Relaxed structures from a DFT study of Fe on Zr's site in HfZrO4 (P-1)

They can include metastable forms and reference structures, such as a clean host or a free molecule. Learned potentials proposed many of the starting structures, and made any amorphous part.

A periodic cell (FeHf12O48Zr11, charge -2, net moment 4 μB), relaxed in DD-RSH-CAM with forces of up to 0.16 eV/Å left:
72
Lattice="-6.0065 5.1987 -5.2178 -6.0416 -5.2094 -5.2139 -3.3502 0.0228 10.493" pbc="T T T"
O -8.483 -0.951 -7.073
Fe -10.206 0.191 -6.773
Hf -7.365 -2.38 -6.314
Hf -7.399 2.798 -6.276
O -9.056 1.747 -5.946
O -10.964 -1.301 -5.261
O -6.24 -3.96 -5.111
O -6.241 1.257 -5.074
O -11.458 1.35 -4.974
O -8.108 -1.728 -4.414
O -8.1 3.512 -4.411
Hf -9.843 -2.795 -4.115
Hf -9.798 2.361 -4.134
Zr -12.035 -0.203 -3.688
Zr -6.916 -0.243 -3.672
O -8.602 0.887 -3.346
O -5.406 3.793 -2.757
O -10.481 -1.336 -2.686
O -5.329 -1.342 -2.72
O -5.902 -3.827 -2.536
O -5.792 1.319 -2.451
O -10.906 1.33 -2.416
O -12.807 -0.894 -1.792
O -7.653 -0.915 -1.8
O -2.529 -0.883 -1.831
O -7.67 4.318 -1.794
Zr -14.505 0.224 -1.479
Zr -9.337 0.225 -1.463
Zr -4.234 0.223 -1.5
Hf -6.432 -2.441 -1.073
Hf -6.431 2.863 -1.064
O -8.195 -3.485 -0.753
O -3.038 1.711 -0.769
O -8.147 1.711 -0.735
O -10.054 -1.264 -0.083
O -4.91 -1.254 -0.11
O -10.468 1.293 0.179
O -5.352 1.271 0.152
O -12.375 -1.707 0.82
O -7.244 -1.679 0.805
O -7.24 3.536 0.804
Hf -8.933 -2.8 1.125
Hf -8.916 2.4 1.129
Zr -6.035 -0.224 1.539
Zr -11.204 -0.212 1.611
Zr -0.87 -0.199 1.552
O -12.855 0.917 1.828
O -2.622 0.893 1.842
O -7.755 -4.292 1.867
O -7.718 0.922 1.874
O -9.538 -1.332 2.525
O -4.484 -1.339 2.506
O -9.588 3.886 2.508
O -10.064 -3.843 2.775
O -10.027 1.364 2.8
O -4.92 1.364 2.765
O -6.773 -0.882 3.433
Zr -3.345 0.24 3.714
Zr -8.476 0.233 3.751
Hf -5.583 -2.38 4.17
Hf -5.574 2.84 4.168
O -7.297 -3.475 4.466
O -7.277 1.718 4.48
O -4.028 -1.253 5.118
O -9.129 3.945 5.138
O -9.154 -1.25 5.154
O -4.465 1.288 5.38
O -6.336 -1.689 6.044
Hf -8.049 -2.83 6.384
Hf -8.048 2.406 6.367
Zr -5.146 -0.204 6.778
O -6.837 0.922 7.102

A periodic cell (FeHf12O48Zr11, charge -3, net moment 3 μB), relaxed in DD-RSH-CAM with forces of up to 0.12 eV/Å left:
72
Lattice="-6.0065 5.1987 -5.2178 -6.0416 -5.2094 -5.2139 -3.3502 0.0228 10.493" pbc="T T T"
O -8.527 -0.944 -7.1
Fe -10.205 0.189 -6.784
Hf -7.384 -2.363 -6.328
Hf -7.409 2.805 -6.304
O -9.085 1.786 -6.001
O -10.953 -1.297 -5.276
O -6.25 -3.945 -5.133
O -6.249 1.277 -5.094
O -11.472 1.347 -5.046
O -8.119 -1.726 -4.435
O -8.103 3.509 -4.42
Hf -9.831 2.362 -4.162
Hf -9.86 -2.782 -4.131
Zr -12.029 -0.177 -3.71
Zr -6.932 -0.231 -3.673
O -8.647 0.875 -3.417
O -5.416 3.801 -2.782
O -10.508 -1.357 -2.703
O -5.3 -1.339 -2.75
O -5.874 -3.824 -2.557
O -5.798 1.329 -2.475
O -11.064 1.353 -2.526
O -12.815 -0.868 -1.805
O -7.603 -0.886 -1.827
O -2.528 -0.858 -1.849
O -7.658 4.356 -1.802
Zr -14.51 0.243 -1.511
Zr -4.244 0.233 -1.523
Zr -9.39 0.27 -1.523
Hf -6.44 -2.422 -1.108
Hf -6.444 2.874 -1.064
O -8.22 -3.446 -0.795
O -3.045 1.717 -0.792
O -8.099 1.753 -0.719
O -10.077 -1.267 -0.056
O -4.916 -1.243 -0.131
O -5.349 1.271 0.138
O -10.482 1.318 0.171
O -12.401 -1.684 0.795
O -7.244 -1.683 0.793
O -7.234 3.543 0.808
Hf -8.95 -2.776 1.099
Hf -8.9 2.409 1.1
Zr -6.04 -0.218 1.521
Zr -0.877 -0.19 1.528
Zr -11.203 -0.191 1.572
O -7.802 -4.31 1.816
O -2.624 0.899 1.816
O -12.822 0.958 1.777
O -7.727 0.914 1.858
O -9.546 -1.317 2.526
O -4.477 -1.318 2.481
O -9.602 3.893 2.491
O -4.928 1.366 2.748
O -10.085 -3.82 2.756
O -10.028 1.366 2.79
O -6.766 -0.868 3.418
Zr -8.477 0.238 3.738
Zr -3.348 0.252 3.697
Hf -5.558 -2.386 4.134
Hf -5.577 2.863 4.151
O -7.312 -3.449 4.424
O -7.287 1.737 4.452
O -9.168 -1.234 5.141
O -4.016 -1.238 5.097
O -9.141 3.962 5.111
O -4.479 1.297 5.357
O -6.338 -1.665 6.011
Hf -8.057 2.421 6.343
Hf -8.039 -2.82 6.351
Zr -5.151 -0.195 6.75
O -6.846 0.935 7.074

A periodic cell (FeHf12O48Zr11, charge -4, net moment 2 μB), relaxed in DD-RSH-CAM with forces of up to 0.13 eV/Å left:
72
Lattice="-6.0065 5.1987 -5.2178 -6.0416 -5.2094 -5.2139 -3.3502 0.0228 10.493" pbc="T T T"
O -8.511 -0.978 -7.066
Fe -10.22 0.157 -6.759
Hf -7.353 -2.404 -6.318
Hf -7.412 2.799 -6.264
O -9.079 1.728 -5.96
O -10.938 -1.346 -5.286
O -6.271 -3.953 -5.09
O -6.253 1.248 -5.065
O -11.542 1.414 -5.006
O -8.106 -1.741 -4.406
O -8.131 3.482 -4.397
Hf -9.853 -2.786 -4.121
Hf -9.855 2.297 -4.143
Zr -12.011 -0.192 -3.656
Zr -6.927 -0.246 -3.66
O -8.597 0.872 -3.343
O -5.334 -1.36 -2.721
O -5.411 3.792 -2.747
O -10.397 -1.367 -2.637
O -5.882 -3.852 -2.526
O -5.809 1.323 -2.447
O -10.913 1.353 -2.384
O -12.754 -0.87 -1.763
O -7.638 -0.886 -1.786
O -2.54 -0.88 -1.814
O -7.681 4.324 -1.795
Zr -9.355 0.219 -1.467
Zr -4.247 0.223 -1.503
Hf -6.445 -2.447 -1.08
Hf -6.445 2.868 -1.053
O -8.23 -3.459 -0.784
O -3.039 1.691 -0.767
O -8.153 1.706 -0.745
O -10.073 -1.25 -0.054
O -4.927 -1.246 -0.116
O -5.365 1.258 0.146
O -10.46 1.295 0.201
O -12.384 -1.721 0.836
O -7.272 -1.661 0.806
O -7.241 3.497 0.794
Hf -8.962 -2.802 1.126
Hf -8.909 2.397 1.129
Zr -6.042 -0.232 1.529
Zr -0.888 -0.22 1.531
Zr -11.209 -0.214 1.616
O -12.823 0.936 1.835
O -2.632 0.885 1.83
O -7.814 -4.262 1.85
O -7.733 0.911 1.875
O -9.542 -1.32 2.541
O -4.502 -1.341 2.493
O -9.613 3.835 2.506
O -10.225 -3.811 2.694
O -4.939 1.362 2.745
O -10.037 1.34 2.826
O -6.775 -0.866 3.44
Zr -8.545 -4.947 3.695
Zr -3.361 0.242 3.703
Zr -8.484 0.229 3.762
Hf -5.602 -2.377 4.195
Hf -5.583 2.859 4.16
O -7.268 -3.45 4.509
O -7.299 1.73 4.471
O -4.023 -1.248 5.115
O -9.156 -1.251 5.157
O -9.158 3.914 5.176
O -4.481 1.279 5.343
O -6.345 -1.675 6.06
Hf -8.038 -2.845 6.378
Hf -8.062 2.408 6.369
Zr -5.133 -0.194 6.792
O -6.883 0.89 7.086

A periodic cell (FeHf12O48Zr11, charge +2, net moment 6 μB), relaxed in DD-RSH-CAM with forces of up to 0.10 eV/Å left:
72
Lattice="-6.0065 5.1987 -5.2178 -6.0416 -5.2094 -5.2139 -3.3502 0.0228 10.493" pbc="T T T"
O -8.67 -0.842 -7.081
Fe -10.296 0.082 -6.534
Hf -7.426 -2.373 -6.324
O -9.011 1.601 -5.963
O -10.972 -1.249 -5.306
O -6.315 -3.903 -5.083
O -11.341 1.31 -5.055
O -6.24 1.274 -5.115
O -8.165 -1.68 -4.462
O -8.115 3.497 -4.465
Hf -9.848 -2.813 -4.103
Hf -9.85 2.432 -4.031
Zr -12.064 -0.193 -3.654
Zr -6.98 -0.229 -3.708
O -8.635 0.916 -3.41
O -5.423 -1.38 -2.717
O -10.494 -1.327 -2.703
O -5.352 3.634 -2.714
O -5.54 -4.103 -2.513
O -5.797 1.441 -2.48
O -10.925 1.364 -2.431
O -2.569 -0.97 -1.832
O -12.804 -0.881 -1.791
O -7.675 -0.892 -1.821
O -7.64 4.31 -1.823
Zr -9.368 0.208 -1.483
Zr -4.208 0.216 -1.497
Zr -14.49 0.268 -1.469
Hf -6.455 -2.407 -1.036
Hf -6.527 2.814 -0.98
O -3.047 1.692 -0.764
O -8.143 -3.52 -0.745
O -8.198 1.706 -0.731
O -10.031 -1.275 -0.088
O -4.882 -1.277 -0.105
O -5.364 1.276 0.147
O -10.507 1.263 0.192
O -12.377 -1.651 0.805
O -7.223 -1.691 0.765
O -7.241 3.517 0.844
Hf -8.932 -2.817 1.116
Hf -8.944 2.389 1.146
Zr -6.048 -0.204 1.548
Zr -0.949 -0.215 1.516
Zr -11.121 -0.244 1.569
O -7.734 -4.263 1.886
O -7.732 0.899 1.858
O -2.569 0.933 1.856
O -12.64 1.227 1.886
O -9.637 -1.33 2.536
O -4.467 -1.311 2.536
O -9.583 3.89 2.547
O -10.072 -3.841 2.782
O -10.007 1.372 2.793
O -4.889 1.358 2.757
O -6.802 -0.922 3.398
Zr -8.468 0.219 3.732
Zr -3.341 0.231 3.743
Hf -5.55 2.85 4.138
Hf -5.601 -2.373 4.189
Hf -10.595 2.888 4.178
O -7.307 -3.485 4.516
O -7.237 1.695 4.453
O -4.035 -1.265 5.147
O -9.193 -1.247 5.142
O -9.114 3.979 5.157
O -4.444 1.285 5.377
O -6.377 -1.663 6.027
Hf -8.119 -2.739 6.326
Hf -7.959 2.346 6.275
Zr -5.134 -0.21 6.777
O -6.84 0.89 7.109

A periodic cell (FeHf12O48Zr11, charge +4, net moment 4 μB), relaxed in DD-RSH-CAM with forces of up to 0.16 eV/Å left:
72
Lattice="-6.0065 5.1987 -5.2178 -6.0416 -5.2094 -5.2139 -3.3502 0.0228 10.493" pbc="T T T"
O -8.556 -0.871 -7.124
Fe -10.248 -0.07 -6.933
Hf -7.398 -2.396 -6.326
Hf -7.278 2.841 -6.306
O -9.209 1.589 -6.044
O -10.955 -1.012 -5.35
O -6.234 1.299 -5.052
O -6.277 -3.916 -5.048
O -11.562 1.457 -4.882
O -8.109 3.495 -4.476
O -8.138 -1.712 -4.438
Hf -9.781 -2.864 -4.08
Hf -4.773 -2.735 -4.122
Hf -9.81 2.483 -4.005
Zr -6.987 -0.216 -3.752
Zr -12.106 -0.231 -3.589
O -8.669 0.919 -3.425
O -10.484 -1.35 -2.702
O -5.434 -1.329 -2.729
O -5.299 3.73 -2.729
O -5.629 -3.94 -2.375
O -10.942 1.366 -2.422
O -5.981 1.26 -2.305
O -2.584 -0.982 -1.834
O -12.815 -0.924 -1.779
O -7.673 -0.799 -1.8
O -7.671 4.236 -1.83
Zr -9.449 0.142 -1.546
Zr -4.194 0.184 -1.452
Zr -14.494 0.265 -1.432
Hf -6.503 -2.356 -1.11
Hf -6.353 2.977 -0.99
O -8.178 -3.497 -0.77
O -8.101 1.725 -0.78
O -3.045 1.701 -0.749
O -10.002 -1.292 -0.11
O -4.888 -1.272 -0.097
O -5.364 1.335 0.149
O -10.386 1.27 0.154
O -12.294 -1.676 0.777
O -7.196 -1.726 0.776
O -7.221 3.524 0.816
Hf -8.909 -2.831 1.12
Hf -8.947 2.444 1.212
Zr -11.013 -0.248 1.52
Zr -6.051 -0.206 1.546
Zr -0.894 -0.23 1.54
O -12.819 0.907 1.677
O -7.753 0.893 1.799
O -7.734 -4.261 1.942
O -2.545 0.903 1.872
O -9.564 -1.34 2.515
O -4.455 -1.314 2.555
O -9.608 3.892 2.573
O -10.081 -3.856 2.806
O -4.871 1.329 2.755
O -10.036 1.36 2.804
O -6.795 -0.92 3.399
Zr -8.456 0.2 3.742
Zr -3.342 0.215 3.757
Hf -5.525 2.797 4.129
Hf -5.592 -2.364 4.217
O -7.244 1.708 4.425
O -7.23 -3.559 4.627
O -9.176 -1.257 5.13
O -4.011 -1.287 5.175
O -9.128 3.969 5.151
O -4.46 1.269 5.389
O -6.384 -1.63 6.041
Hf -7.908 2.469 6.214
Zr -5.178 -0.183 6.796
O -6.966 0.941 7.158

A periodic cell (FeHf12O48Zr11, charge -4, net moment 4 μB), relaxed in DD-RSH-CAM with forces of up to 0.11 eV/Å left:
72
Lattice="-6.0065 5.1987 -5.2178 -6.0416 -5.2094 -5.2139 -3.3502 0.0228 10.493" pbc="T T T"
O -8.439 -0.916 -7.013
Fe -10.195 0.195 -6.818
Hf -7.345 -2.386 -6.309
Hf -7.397 2.801 -6.28
O -9.07 1.757 -5.965
O -10.954 -1.286 -5.27
O -6.248 -3.963 -5.107
O -6.258 1.25 -5.087
O -11.451 1.347 -4.964
O -8.105 -1.745 -4.388
O -8.093 3.494 -4.396
Hf -9.864 -2.789 -4.121
Hf -9.802 2.353 -4.13
Zr -12.037 -0.204 -3.691
Zr -6.909 -0.248 -3.672
O -8.611 0.874 -3.358
O -5.372 3.787 -2.764
O -10.469 -1.312 -2.689
O -5.322 -1.34 -2.703
O -5.93 -3.815 -2.524
O -5.802 1.32 -2.467
O -10.921 1.315 -2.42
O -12.795 -0.878 -1.794
O -7.635 -0.888 -1.785
O -2.524 -0.87 -1.817
O -7.62 4.342 -1.791
Zr -14.499 0.227 -1.47
Zr -9.343 0.224 -1.457
Zr -4.243 0.226 -1.502
Hf -6.431 2.875 -1.081
Hf -6.455 -2.44 -1.034
O -8.148 1.738 -0.764
O -3.047 1.732 -0.795
O -8.162 -3.459 -0.715
O -10.025 -1.263 -0.09
O -4.893 -1.246 -0.089
O -10.462 1.299 0.143
O -5.354 1.268 0.109
O -12.406 -1.727 0.782
O -7.237 -1.68 0.834
O -7.23 3.513 0.814
Hf -8.942 -2.79 1.125
Hf -8.928 2.401 1.121
Zr -11.139 -0.252 1.645
Zr -6.007 -0.211 1.572
Zr -0.874 -0.204 1.579
O -12.907 0.878 1.804
O -7.767 0.878 1.835
O -2.662 0.867 1.792
O -7.77 -4.312 1.867
O -4.464 -1.398 2.518
O -9.578 3.894 2.521
O -9.395 -1.375 2.623
O -5.067 1.407 2.658
O -10.075 -3.872 2.787
O -10.039 1.413 2.791
O -6.716 -0.834 3.469
Zr -8.502 0.223 3.723
Zr -3.402 0.268 3.672
Hf -5.569 -2.381 4.184
Hf -5.564 2.827 4.166
O -7.287 1.725 4.448
O -7.311 -3.448 4.451
O -9.144 3.945 5.133
O -4.034 -1.258 5.161
O -9.157 -1.247 5.196
O -4.501 1.298 5.387
O -6.332 -1.71 6.071
Hf -8.028 2.408 6.333
Hf -8.038 -2.853 6.403
Zr -5.14 -0.201 6.769
O -6.855 0.897 7.086

A periodic cell (FeHf12O48Zr11, charge +3, net moment 5 μB), relaxed in DD-RSH-CAM with forces of up to 0.16 eV/Å left:
72
Lattice="-6.0065 5.1987 -5.2178 -6.0416 -5.2094 -5.2139 -3.3502 0.0228 10.493" pbc="T T T"
O -8.564 -0.874 -7.111
Fe -10.265 -0.107 -6.895
Hf -7.376 -2.405 -6.339
O -9.21 1.577 -6.043
O -10.978 -1.068 -5.345
O -6.235 1.263 -5.125
O -6.278 -3.915 -5.044
O -11.548 1.453 -4.883
O -8.14 -1.694 -4.474
O -8.095 3.488 -4.475
Hf -9.815 -2.824 -4.101
Hf -9.807 2.49 -4.016
Zr -7.011 -0.231 -3.779
Zr -12.065 -0.24 -3.583
O -8.642 0.938 -3.441
O -10.473 -1.343 -2.703
O -5.414 -1.258 -2.747
O -5.313 3.691 -2.718
O -5.8 1.527 -2.461
O -5.595 -3.91 -2.361
O -10.914 1.382 -2.424
O -7.668 -0.833 -1.855
O -2.555 -0.971 -1.818
O -12.788 -0.9 -1.754
O -7.629 4.34 -1.825
Zr -9.358 0.246 -1.488
Zr -4.16 0.216 -1.488
Zr -14.48 0.242 -1.432
Hf -6.487 -2.332 -1.117
Hf -6.511 2.89 -0.96
O -8.16 -3.472 -0.773
O -3.027 1.71 -0.77
O -8.176 1.749 -0.749
O -9.99 -1.263 -0.095
O -4.866 -1.265 -0.121
O -5.342 1.319 0.145
O -10.469 1.266 0.175
O -12.302 -1.725 0.805
O -7.183 -1.699 0.766
O -7.22 3.508 0.876
Hf -8.887 -2.824 1.114
Hf -8.937 2.388 1.145
Zr -11.043 -0.264 1.522
Zr -6.031 -0.189 1.544
Zr -0.92 -0.221 1.524
O -12.909 0.811 1.646
O -7.737 0.881 1.849
O -2.558 0.925 1.839
O -7.709 -4.261 1.934
O -9.576 -1.357 2.521
O -4.439 -1.296 2.54
O -9.574 3.864 2.565
O -10.05 -3.87 2.804
O -10.05 1.345 2.776
O -4.875 1.348 2.752
O -6.78 -0.929 3.406
Zr -8.449 0.207 3.725
Zr -3.33 0.244 3.743
Hf -5.512 2.82 4.149
Hf -5.578 -2.369 4.214
Hf -10.602 2.857 4.167
O -7.23 1.693 4.435
O -7.252 -3.536 4.606
O -9.163 -1.275 5.126
O -4.021 -1.258 5.159
O -9.115 3.952 5.153
O -4.423 1.281 5.384
O -6.35 -1.68 6.07
Hf -7.926 2.376 6.254
Hf -8.102 -2.706 6.368
Zr -5.118 -0.203 6.788
O -6.842 0.892 7.112

A periodic cell (FeHf12O48Zr11, charge -4, net moment 4 μB), relaxed in DD-RSH-CAM:
72
Lattice="-6.0065 5.1987 -5.2178 -6.0416 -5.2094 -5.2139 -3.3502 0.0228 10.493" pbc="T T T"
O -8.445 -0.946 -7.042
Hf -7.337 -2.406 -6.299
Fe -10.017 0.067 -6.273
Hf -7.377 2.813 -6.25
O -9.054 1.757 -5.992
O -10.941 -1.416 -5.303
O -6.234 -3.986 -5.166
O -6.228 1.252 -5.071
O -11.642 1.419 -5.078
O -8.099 -1.744 -4.398
O -8.072 3.464 -4.403
Hf -9.876 2.227 -4.172
Hf -9.833 -2.812 -4.102
Zr -11.925 -0.148 -3.7
Zr -6.916 -0.23 -3.641
O -8.5 0.92 -3.28
O -5.447 3.759 -2.772
O -6.027 -3.751 -2.654
O -5.28 -1.332 -2.71
O -10.413 -1.381 -2.632
O -10.943 1.333 -2.368
O -5.761 1.302 -2.429
O -12.767 -0.871 -1.755
O -7.633 -0.876 -1.778
O -2.501 -0.873 -1.814
O -7.675 4.331 -1.788
Zr -14.464 0.234 -1.508
Zr -9.346 0.222 -1.476
Zr -4.232 0.203 -1.475
Hf -6.447 -2.437 -1.124
Hf -6.454 2.85 -1.072
O -8.266 -3.436 -0.801
O -3.015 1.697 -0.766
O -8.146 1.707 -0.72
O -4.916 -1.256 -0.109
O -10.076 -1.24 -0.051
O -5.341 1.237 0.165
O -10.453 1.31 0.196
O -12.372 -1.723 0.85
O -7.271 -1.649 0.799
O -7.201 3.495 0.805
Hf -8.931 -2.791 1.117
Hf -8.874 2.404 1.139
Zr -6.024 -0.248 1.534
Zr -0.867 -0.221 1.541
Zr -11.233 -0.184 1.62
O -2.661 0.837 1.81
O -12.843 0.928 1.809
O -7.753 -4.24 1.873
O -7.72 0.906 1.885
O -4.513 -1.362 2.523
O -9.528 -1.337 2.543
O -9.566 3.888 2.518
O -10.078 -3.841 2.758
O -10.02 1.368 2.818
O -4.934 1.353 2.769
O -6.776 -0.878 3.453
Zr -3.355 0.232 3.706
Zr -8.478 0.222 3.755
Hf -5.567 -2.371 4.187
Hf -5.566 2.846 4.174
O -7.293 -3.453 4.465
O -7.281 1.726 4.474
O -4.007 -1.243 5.134
O -9.1 3.939 5.131
O -9.143 -1.263 5.164
O -4.485 1.283 5.381
O -6.326 -1.684 6.066
Hf -8.058 -2.853 6.394
Hf -8.043 2.4 6.38
Zr -5.139 -0.204 6.788
O -6.83 0.912 7.101

A periodic cell (FeHf12O48Zr11, charge +4, net moment 2 μB), relaxed in HSE06 with forces of up to 0.20 eV/Å left:
72
Lattice="-6.0065 5.1987 -5.2178 -6.0416 -5.2094 -5.2139 -3.3502 0.0228 10.493" pbc="T T T"
O -8.609 -0.834 -6.995
Fe -10.209 -0.071 -7.016
Hf -7.338 -2.42 -6.269
O -10.18 1.488 -5.759
O -10.884 -1.071 -5.478
O -6.275 -3.917 -5.116
O -6.276 1.276 -5.114
O -11.396 1.476 -4.969
O -8.102 3.412 -4.555
O -8.069 -1.705 -4.389
Hf -9.752 -2.806 -4.11
Hf -4.734 -2.827 -4.086
Hf -9.773 2.506 -3.917
Zr -12.061 -0.229 -3.659
Zr -6.906 -0.174 -3.676
O -8.6 0.94 -3.33
O -5.304 3.844 -2.794
O -5.361 -1.362 -2.704
O -10.471 -1.328 -2.738
O -5.869 -3.957 -2.507
O -5.76 1.345 -2.48
O -10.918 1.362 -2.403
O -7.712 4.151 -1.895
O -2.545 -1.008 -1.833
O -12.796 -0.914 -1.836
O -7.65 -0.864 -1.703
Zr -9.431 0.13 -1.511
Zr -4.205 0.212 -1.489
Zr -14.442 0.281 -1.469
Hf -6.429 -2.406 -1.156
Hf -6.308 2.9 -1.12
O -8.079 1.702 -0.776
O -3.009 1.722 -0.783
O -8.14 -3.529 -0.734
O -10.035 -1.318 -0.092
O -4.955 -1.192 -0.034
O -5.327 1.389 0.137
O -10.409 1.253 0.168
O -12.361 -1.674 0.834
O -7.303 -1.651 0.787
O -7.167 3.535 0.76
Hf -9.046 -2.868 1.125
Hf -8.912 2.443 1.16
Zr -11.129 -0.201 1.545
Zr -0.913 -0.222 1.501
Zr -5.947 -0.082 1.572
O -7.738 0.875 1.739
O -2.604 0.872 1.831
O -7.636 -4.142 1.892
O -12.848 0.931 2.108
O -9.674 -1.334 2.544
O -9.51 3.907 2.545
O -4.462 -1.284 2.582
O -10.036 -3.862 2.776
O -10.03 1.385 2.783
O -4.891 1.363 2.761
O -6.81 -0.942 3.365
Zr -8.476 0.185 3.734
Zr -3.31 0.219 3.752
Hf -5.601 -2.379 4.212
Hf -5.591 2.809 4.161
Hf -10.503 2.918 4.151
O -7.287 1.7 4.448
O -7.213 -3.587 4.633
O -9.085 3.985 5.133
O -9.115 -1.253 5.158
O -3.991 -1.3 5.157
O -4.483 1.245 5.369
O -6.343 -1.731 6.074
Hf -7.987 2.355 6.345
Zr -5.159 -0.242 6.789
O -6.814 0.89 7.105

A periodic cell (FeHf12O48Zr11, charge +3, net moment 3 μB), relaxed in HSE06 with forces of up to 0.32 eV/Å left:
72
Lattice="-6.0065 5.1987 -5.2178 -6.0416 -5.2094 -5.2139 -3.3502 0.0228 10.493" pbc="T T T"
Fe -10.337 -0.084 -7.063
O -8.759 -0.86 -7.016
Hf -7.36 -2.414 -6.271
O -10.025 1.289 -5.804
O -10.988 -1.092 -5.533
O -6.28 -3.888 -5.069
O -6.253 1.291 -5.125
O -11.235 1.414 -5.039
O -8.092 3.434 -4.551
O -8.134 -1.677 -4.457
Hf -9.801 -2.823 -4.116
Hf -9.775 2.521 -3.924
Zr -12.055 -0.233 -3.661
Zr -6.939 -0.194 -3.694
O -8.589 0.97 -3.366
O -10.476 -1.328 -2.771
O -5.223 3.875 -2.784
O -5.379 -1.39 -2.696
O -5.767 1.359 -2.498
O -5.804 -4.064 -2.389
O -10.921 1.386 -2.422
O -7.679 4.215 -1.917
O -2.528 -0.992 -1.834
O -12.773 -0.901 -1.812
O -7.679 -0.898 -1.83
Zr -9.363 0.233 -1.49
Zr -4.205 0.209 -1.496
Zr -14.432 0.278 -1.468
Hf -6.481 -2.339 -1.07
Hf -6.471 2.799 -1.085
O -3.012 1.698 -0.782
O -8.112 -3.532 -0.72
O -8.163 1.701 -0.734
O -10.017 -1.268 -0.101
O -4.878 -1.236 -0.065
O -5.345 1.333 0.141
O -10.487 1.273 0.187
O -12.341 -1.681 0.832
O -7.223 -1.671 0.782
O -7.171 3.506 0.792
Hf -8.931 -2.794 1.126
Hf -8.901 2.392 1.12
Zr -11.147 -0.194 1.537
Zr -0.926 -0.203 1.501
Zr -6.039 -0.174 1.556
O -2.575 0.924 1.837
O -7.658 -4.22 1.892
O -7.742 0.908 1.879
O -12.922 0.868 2.048
O -9.496 3.896 2.545
O -9.71 -1.308 2.567
O -4.453 -1.274 2.578
O -10.016 -3.845 2.796
O -10.09 1.38 2.791
O -4.879 1.357 2.771
O -6.81 -0.925 3.421
Zr -8.477 0.221 3.752
Zr -3.318 0.241 3.758
Hf -10.495 2.928 4.144
Hf -5.589 -2.361 4.213
Hf -5.538 2.827 4.153
O -7.248 1.705 4.48
O -7.236 -3.534 4.599
O -9.079 3.995 5.149
O -9.132 -1.255 5.172
O -4.003 -1.258 5.162
O -4.433 1.293 5.386
O -6.331 -1.715 6.09
Hf -7.954 2.345 6.332
Hf -8.057 -2.773 6.4
Zr -5.104 -0.211 6.79
O -6.8 0.886 7.107

A periodic cell (FeHf12O48Zr11, charge +2, net moment 4 μB), relaxed in HSE06 with forces of up to 0.31 eV/Å left:
72
Lattice="-6.0065 5.1987 -5.2178 -6.0416 -5.2094 -5.2139 -3.3502 0.0228 10.493" pbc="T T T"
O -8.614 -0.875 -7.014
Fe -10.229 -0.11 -7.03
Hf -7.331 -2.42 -6.284
O -10.105 1.423 -5.761
O -10.919 -1.11 -5.515
O -6.269 -3.905 -5.109
O -6.253 1.293 -5.121
O -11.334 1.452 -4.991
O -8.086 3.431 -4.558
O -8.101 -1.703 -4.445
Hf -9.792 -2.813 -4.128
Hf -4.724 -2.828 -4.071
Hf -9.766 2.51 -3.934
Zr -12.025 -0.242 -3.667
Zr -6.921 -0.205 -3.7
O -8.583 0.958 -3.379
O -10.458 -1.326 -2.764
O -5.339 3.822 -2.802
O -5.339 -1.355 -2.705
O -5.866 -3.936 -2.49
O -5.765 1.322 -2.489
O -10.897 1.375 -2.403
O -7.703 4.235 -1.903
O -2.515 -0.987 -1.841
O -12.77 -0.912 -1.828
O -7.668 -0.906 -1.844
Zr -9.337 0.235 -1.486
Zr -4.205 0.216 -1.497
Zr -14.422 0.281 -1.481
Hf -6.45 -2.35 -1.109
Hf -6.437 2.832 -1.12
O -8.14 1.711 -0.751
O -2.998 1.704 -0.794
O -8.122 -3.518 -0.741
O -10.018 -1.265 -0.101
O -4.882 -1.212 -0.07
O -5.335 1.346 0.133
O -10.458 1.275 0.198
O -12.349 -1.67 0.837
O -7.231 -1.648 0.764
O -7.157 3.53 0.764
Hf -8.901 -2.797 1.107
Hf -8.876 2.403 1.105
Zr -11.118 -0.208 1.548
Zr -6.031 -0.179 1.536
Zr -0.905 -0.196 1.513
O -2.604 0.903 1.818
O -7.628 -4.211 1.89
O -7.724 0.927 1.878
O -12.882 0.871 2.083
O -9.64 -1.314 2.545
O -9.49 3.901 2.525
O -4.469 -1.275 2.566
O -10 -3.844 2.775
O -10.062 1.383 2.793
O -4.892 1.368 2.767
O -6.805 -0.93 3.42
Zr -3.327 0.249 3.741
Zr -8.461 0.226 3.753
Hf -10.488 2.934 4.137
Hf -5.589 -2.365 4.218
Hf -5.541 2.826 4.158
O -7.251 1.712 4.484
O -7.217 -3.56 4.619
O -9.068 3.994 5.12
O -9.114 -1.259 5.17
O -4.009 -1.254 5.15
O -4.434 1.297 5.379
O -6.327 -1.725 6.097
Hf -7.979 2.361 6.351
Zr -5.111 -0.21 6.78
O -6.792 0.905 7.103
